Computed values

crystal & space group & system & functional & remark & result \\
\hline
MgPtScZn & F$\bar{4}$3m, cubic & - & HISS & - & bulk modulus 103 GPa \\
BaZn & P4/mmm, tetragonal & - & LDA & - & density of states within about 0.4 eV of the Fermi level 0.834 states/eV per atom \\
Cu$_3$Ta & Pm$\bar{3}$m, cubic & - & HSE12 & without LO-TO splitting & highest zone-center phonon frequency 147 cm-1 \\
HfSiW & Ima2, orthorhombic & - & PET-OMat-S (machine-learned potential) & - & bulk modulus 188 GPa \\
LaSe$_6$Y$_3$ & Fdd2, orthorhombic & - & PBEsol & - & formation energy -1.9 eV/atom \\
wurtzite ZnSe & P63mc & +3% uniaxial strain along [1-100] & PBEsol & - & energy relative to the unstrained cell 4.298 meV/atom; uniaxial stress, positive in tension 2.333 GPa \\
Br$_2$CoF$_2$K$_2$ & C2/m, monoclinic & -1% biaxial strain in the (001) plane & optB88-vdW & - & net magnetic moment 0.4 μB/atom \\
HfSeH2 & R3m & - & PET-OMAD-S (machine-learned potential) & without LO-TO splitting & highest zone-center phonon frequency 1394 cm-1 \\
AlPdTi & P6$_3$/mmc, hexagonal & +2% biaxial strain in the (0001) plane, other dimensions held & HSE06 & - & density of states within about 0.2 eV of the Fermi level 0.477 states/eV per atom \\
B$_2$Mn$_2$Rh & Cmmm, orthorhombic & - & PET-OMat-S (machine-learned potential) & without LO-TO splitting & highest zone-center phonon frequency 780 cm-1 \\
Nb3Ru4Cu & I4/mmm & -1.2% biaxial strain in the (001) plane & HSE06 & - & density of states within about 0.2 eV of the Fermi level 0.182 states/eV per atom \\
AuCs$_3$K$_2$Sb$_2$ & R$\bar{3}$m, rhombohedral & +2.4% biaxial strain in the (0001) plane & RS-DDH & - & theoretical band gap 1.7 eV \\
AgCdGeNaSe$_4$ & I$\bar{4}$, tetragonal & - & evGW@r²SCAN & - & theoretical smallest direct gap 2.212 eV \\
LaRb$_2$S$_4$Sc & P$\bar{3}$m1, trigonal & - & SCAN+rVV10 & - & volume 27 Å³/atom \\
HgPSb & R3m, rhombohedral & - & PBEsol & - & bulk modulus 26 GPa \\
Au$_3$PdZr$_2$ & P4mm, tetragonal & - & PBEsol & - & elastic constant C33 318.8 GPa; elastic constant C44 69.53 GPa; Poisson's ratio (Hill average) 0.351 \\
AgNa$_2$RbSSe & Imm2, orthorhombic & - & r²SCAN+SOC & - & theoretical smallest direct gap 0.961 eV \\
GaO$_3$Sc & Pcca, orthorhombic & - & HSE06 & - & volume 12 Å³/atom \\
CaCdK$_2$P$_2$ & P$\bar{4}$m2, tetragonal & - & HSE06 & - & theoretical smallest direct gap 1.767 eV \\
V$_5$Zn & Cmmm, orthorhombic & - & PET-MAD-S 1.6 (machine-learned potential) & - & shear modulus (Hill average) 42.49 GPa; Young's modulus (Hill average) 116.3 GPa; Poisson's ratio (Hill average) 0.368; longitudinal speed of sound in a polycrystal 5.535 km/s; transverse speed of sound in a polycrystal 2.528 km/s; elastic Debye temperature 357.8 K \\
C$_3$Cd$_2$N$_6$Zn & C2/m, monoclinic & - & PBEsol & - & mean electronic relative permittivity 4.764; long-wavelength refractive index (mean over directions) 2.183 \\
GaNi$_4$Zr & F$\bar{4}$3m, cubic & - & HSE06 & - & formation energy -0.4 eV/atom \\
AlF$_6$Sr & Fm$\bar{3}$m, cubic & +3.6% biaxial strain in the (001) plane & PBEsol+D3(BJ) & - & density of states within about 0.2 eV of the Fermi level 1.719 states/eV per atom; energy relative to the unstrained cell 16.22 meV/atom; mean in-plane stress, positive in tension 3.826 GPa \\
NiSiSr & P4/nmm, tetragonal & - & r2SCAN & - & volume 24 Å³/atom \\
Cl$_6$CsSrTl & P312, trigonal & - & r2SCAN & - & density 3.084 g/cm³; mean distance to the nearest neighbour 2.748 Å; lattice constant a 7.237 Å; lattice constant c 7.569 Å; mean distance from the Sr site to its 6 nearest neighbours 2.897 Å \\
Pd$_5$Sn$_7$ & I4mm, tetragonal & - & HSE03 & - & theoretical band gap 0.0 eV \\
Cl$_2$OZn$_2$ & P$\bar{3}$m1, trigonal & - & SevenNet-0+D3(BJ) (machine-learned potential) & without LO-TO splitting & highest zone-center phonon frequency 377 cm-1 \\
Se$_3$W & Im$\bar{3}$, cubic & - & r2SCAN & - & lowest optical phonon at the zone centre (negative if imaginary) 76.07 cm⁻¹ \\
Pb$_4$S$_3$Se$_2$Sr & Immm, orthorhombic & - & r²SCAN+rVV10+SOC & - & theoretical band gap 0.5 eV \\
Cu$_4$InLa & Cmmm, orthorhombic & - & r²SCAN+SOC & - & density of states within about 0.2 eV of the Fermi level 0.507 states/eV per atom \\
P$_2$Ru$_2$Sc & I4/mmm, tetragonal & - & HSE06 & - & volume 14 Å³/atom \\
AsMg$_4$P$_2$Rb & P4/mmm, tetragonal & +3.6% uniaxial strain along [100] & MN15-L & - & theoretical smallest direct gap 1.680 eV \\